* Hf5Mn4Zn (space group P4/mmm): r2SCAN states at Fermi level with spin-orbit coupling 0.81 per eV per atom, cohesive energy with spin-orbit coupling 4.52 eV/atom